## Zr2TiGeO8 (Cm)
r²SCAN results
mean electron effective mass: 1.59 m_e

## LaAsAl2O6 (No. 155)
r²SCAN results
mean electron effective mass: 0.33 m_e